With r2SCAN+U, we obtain for SrTiVO5 [C2/c] a formation energy per atom of -3.05 eV per atom.

With r²SCAN, we obtain for ScPdSn [P-62m] a Sn 5p PDOS per atom integrated over occupied states of 3.0 and an occupied Sn 5p band center relative to the Fermi level of -3.30 eV.